4H-SiC (P63mc) with Bi on 2.08% of the Si sites (1.0×10²¹ cm⁻³), periodic array of neutral dopants, site beside 4 C (quasi-cubic), at the undoped r2SCAN lattice, site symmetry 3m, no spin-orbit coupling | DFT (r2SCAN) (remark: not checked against measurements; another form is close in energy, and other methods may prefer it; its carriers are neither clearly free nor bound) | mean energy of the majority-spin Bi s level in the conduction band (above the valence band edge): 2.57 eV | bottom of the majority-spin Bi s level in the conduction band (above the valence band edge): 2.08 eV | top of the majority-spin Bi s level in the conduction band (above the valence band edge): 2.79 eV | filling of the majority-spin Bi s level in the conduction band: 55 % | share on Bi of the majority-spin Bi s level in the conduction band: 30 %
CH2C(ads) → CH2(ads) + C(ads) on Ni(111) | rev-vdW-DF2 (remark: not checked against measurements) | reaction energy (each species adsorbed separately): 0.78 eV
a-Si3N4 with 4.3 NH2/nm² and 4.3 NH/nm², (benzene)(1,3-cyclohexadiene)ruthenium adsorbed on a full inhibitor layer of acetic acid (bound by AcOH + NH2* → C2H3O2* + NH3; 4.3 per nm²), 1.16 nm² supercell | HSE06-D3(BJ)//r²SCAN+rVV10 (remark: not checked against measurements; one patch of a glass that a learned potential made; the slab has a lower form) | molecular adsorption energy (negative if bound): -0.85 eV
Br-substituted hydroxylated α-Al2O3(0001), initially 15.3 bridging OH per nm², with 5.1 per nm² of them replaced by Br, 1.37 nm² surface cell | r²SCAN+rVV10 (remark: a rebuilt layer, which a real surface needn't reach; from a provisional projection) | mean ICOHP of the intact back bonds to O before the modification (surface Al bonded to 1 Br of the added atoms): -4.85 eV | mean ICOHP of the intact back bonds to O after the modification (surface Al bonded to 1 Br of the added atoms): -5.30 eV
gas-phase dissociative ionization e⁻ + GaMe2(dmp) → GaMe2 + dmp⁺ (rearranged) + 2 e⁻, dmp: 3-dimethylaminopropyl | PBE0-D3(BJ)//ωB97X-D3(BJ) (remark: not checked against measurements) | thermochemical threshold energy at 0 K: 8.71 eV
N replacing O, plus added H, near the interface of an amorphous HfO2 layer on amorphous InGaZn4O7, within non-crystalline InGaZn4O7, 0.5 Å from interface no. 1 | hybrid DFT (HSE06) (remark: one site in one model; the passivant doesn't stay bonded at the defect; its depth differs with its charge; not checked against measurements) | binding energy (positive if bound) relative to a free H atom (charge +1 before and after): 3.74 eV
α-cristobalite SiO2(101) with 4.9 single silanols per nm², N atom (in C9H27N3Sn; bonded to 2 C and Sn) of reacted Sn(iPr)(NMe2)3 (turned into C9H27N3Sn (with H2 from the slab, on O)), coverage 0.61 per nm² | PBEsol ΔSCF on r²SCAN+rVV10 geometries (remark: its lab check passed, but had no case like this; other products may be lower) | core-level N 1s binding energy (from the vacuum level of the adsorbate-free surface, calibrated to one measured line): 404.08 eV
pristine Cu(111), RuO4 adsorbed on a full inhibitor layer of aniline (bound by aniline → C6H6N* + ½ H2; 5.4 per nm²), 1.48 nm² supercell | r²SCAN+rVV10 | shortest distance from the molecule's O to an inhibitor's H: 2.44 Å | height of the precursor's Ru above the undisturbed layer's top heavy atom: 3.1 Å | net Bader charge of the adsorbed molecule: -0.40 e
OH/H-terminated Si(100)-(2×1) (one of each per dimer, all OH on the same side of the dimer row), C atom (bonded to 3 H and N; one of 8 alike) of intact adsorbed Zr(NMe2)4, θ = 0.85 nm⁻² | r²SCAN ΔSCF on r²SCAN+rVV10 geometries (remark: its lab check passed, but had no case like this; at best metastable, as a reacted form is lower) | core-level C 1s binding energy (from the vacuum level of the adsorbate-free surface, calibrated to one measured line): 289.58 eV
P at the coincidence-site-lattice interface Ru(0001)/β-Si3N4(0001), area per solute 1.58 nm², supercell with 25:3 surface cells, rotation angle 30°, in-plane strains in Si3N4 of 2.6% and 2.6% | RPBE (remark: the same calculation in r2SCAN missed its lab check; an idealized interface, with no sites tried inside the Si3N4; includes a transfer of charge that parted faces wouldn't have) | Rice-Wang change in the work of separation per solute atom (negative if embrittling) (solute on the Si3N4 fracture surface): 1.28 eV
gas-phase ion-pair formation e⁻ + AsMe2(iPr) → AsMe(iPr)⁺ + CH3⁻ + e⁻ | PBE0-D3(BJ)//ωB97X-D3(BJ) (remark: not checked against measurements) | thermochemical threshold energy at 0 K: 10.11 eV
Mo3Al in Pm-3n, off-center Cl on Mo's site | RPBE (remark: not checked against measurements) | formation energy relative to that of Cl's most stable site (extreme Mo-rich limit, where a native defect costs no energy): 1.09 eV | formation energy relative to that of Cl's most stable site (extreme Al-rich limit, where a native defect costs no energy): 0.00 eV | formation energy relative to that of Cl's most stable site (chemical potentials midway between their two extremes): 0.00 eV
the gas-phase ion-pair formation e⁻ + AlCl(OH) → Al(OH)⁺ + Cl⁻ + e⁻ | ωB97M-V//ωB97X-D3(BJ) (remark: not checked against measurements) | thermochemical threshold energy at 0 K: 8.31 eV
initially clean W(110) after adsorption of 3.5 Cl atoms per nm², removal of one surface atom as W(g), 0.85 nm² surface cell | RPBE//r²SCAN+rVV10 (remark: not checked against measurements; an upper bound) | removal energy (at the easiest site found, with any ligands taken from the surface): 8.54 eV
wurtzite AlN:Hf with 12.5% cation-site substitution and 4.17% of cation sites vacant for charge compensation, zero stress, single Al40Hf6N48 SQS, monodomain state | DFT-PBEsol (remark: the same calculation in r2SCAN+rVV10 missed its lab check) | piezoelectric constant d33: 16.1 pm/V | piezoelectric constant d31: -5.4 pm/V | piezoelectric constant d15: -2.6 pm/V | piezoelectric constant d33,f of a clamped film (along c): 10.97 pm/V
Cu atom dissolved interstitially in amorphous Al3O3N, for q = -1, averaged over cells with only the lowest-energy site of each counted | DFT (r2SCAN) (remark: this method missed its lab check; a learned potential made the glass) | distance from Cu to its nearest atom: 1.98 Å
pair of neutral Cd and Re atoms in vacuum, collision: head-on, energy: CM frame, electronic state: lowest found | scalar-relativistic r²SCAN (remark: not checked against measurements; lacks spin-orbit coupling, which matters here) | distance of closest approach (at 1 eV): 2.292 Å | distance of closest approach (at 3 eV): 2.079 Å | distance of closest approach (at 10 eV): 1.802 Å | distance of closest approach (at 30 eV): 1.528 Å | distance of closest approach (at 100 eV): 1.226 Å
Si4O5N2 (amorphous), one NH3 molecule, guest in the most stable position of one cell, its centre 2.41 Å from the nearest atom of the empty glass, nearest guest–host pair H–O at 1.53 Å | PBE0-D3(BJ) on r²SCAN+rVV10 geometries (remark: not checked against measurements; a learned potential made the glass; bonds of the glass change) | solution energy (from the free gas, negative if bound): -1.24 eV
addition reaction OsO4 + SiH4 → OsO3(SiH3)(OH) in the gas phase | r²SCAN-D4//ωB97X-D3(BJ) (remark: not checked against measurements; a species has a lower, rearranged form) | reaction enthalpy at 298 K: 32.9 kJ/mol
gaseous TiF4(PMe3)⁺, doublet, in loosely held pieces, cation of: tetrafluoro(trimethylphosphine)titanium | ωB97X-D3(BJ) | zero-point energy: 3.389 eV
SiF2I2* ⟶ SiF2I* + I* at the Si-terminated (011) facet of PtSi (lattice constants b < a < c) | RPBE//rev-vdW-DF2 (remark: the barrier may be too low, as DFT didn't follow the whole path; the reactant is unbound in this method, so this means little) | activation barrier from the adsorbed reactant: 0.27 eV
a-InGaZnO4 model prepared by cooling at 270 K/ps, O atom (bonded to 1 In, 1 Ga and 2 Zn; 3.48 Å from the defect) at interstitial H (charge +1; as a hydroxyl; nearest metals Ga at 2.5 Å, In at 2.7 Å, Zn at 3.0 Å, In at 3.2 Å and Ga at 3.6 Å) | HSE06 on r²SCAN geometries (remark: such values missed their lab check; a learned potential made the glass; the sign means little, as η is near 1) | quadrupole coupling C_Q of ¹⁷O: -3.48 MHz
the gas-phase reaction GeCl4 + H2O → GeCl3(OH) + HCl | CCSD(T)//PBE0-D3(BJ) (remark: not checked against measurements; the barrier from the reactants' complex may be much higher) | activation enthalpy at 298 K (one step, from separated reactants): 100.8 kJ/mol
V_O+H complex in a-InGaO with In:Ga = 1:2, Fermi level at the conduction band minimum (CBM), statistics over 24 possible electron trap sites | hybrid DFT (HSE06) (remark: a learned potential made the glass; not checked against measurements) | share of sites whose stable charge is +1: 100 %